Calculated properties

Crystal	Space group	Method	Average layer-to-layer distance [Å]
Bi3SbTe6	Cm	PBE+D3(BJ)	10.01
W2NbS6	Cm	PBE+D3(BJ)	5.903
SnZrSe4	P2/m	PBE+D3(BJ)	5.961
Mo2W2Se7Te	Pm	PBE+D3(BJ)	6.436
SnTiZrSe6	Cm	PBE+D3(BJ)	5.934
Ti2ZrHf2S10	C2	PBE+D3(BJ)	5.653
VAlSe2Te2	Pm	PBE+D3(BJ)	5.928
SnCdI3Br	Cm	rev-vdW-DF2	6.813
GaAlIn2Se2Te2	Pm	PBE+D3(BJ)	8.362
ScSbSTe2	Cm	PBE+D3(BJ)	9.748
TiHf3Se8	C2/m	PBE+D3(BJ)	6.031
ZrSnTe4	P2/m	PBE+D3(BJ)	6.327